{"compound": "orthorhombic As2Cs3Lu", "space_group": "Ibam", "method": "r2SCAN+rVV10", "electron effective mass along a [m0]": 0.34, "me*[010] [m0]": 0.43, "electron effective mass along [001] [m0]": 0.46}